Simulation summary

| formula | system | method | remark | transition level above valence band of amorphous HfO2 (+6/+5) [eV] |
|---|---|---|---|---|
| near-interfacial V_O defect with one S atom added, a-HfO2 on a-SiO2 | 0.3 Å from interface 1 on the amorphous HfO2 side | TASK | one site in one model; a metastable level in HSE06; the passivant doesn't stay bonded at the defect; includes a wider rearrangement of the stack; an unsure charge correction; the same calculation in HSE06 missed its lab check | 3.16 |